First-principles data

We ran r²SCAN with HSE06 band edges on iron at the lead position (FePb) in lead zirconate (PbZrO$_3$) in Pbam, orthorhombic (at the 4g position with 4 O nearest neighbors at 2.50 Å on average) (remark: a further charge may be stable; a charge may not be stable; this method missed its lab check) and found that its lowest stable defect charge state is -4 e. We ran DD-RSH-CAM on Zr on Hf's site in HfO2 in Pca21 (remark: the carriers may be the host's own; a charge may not be stable; a further charge may be stable) and found that its lowest stable defect charge state is -4 e.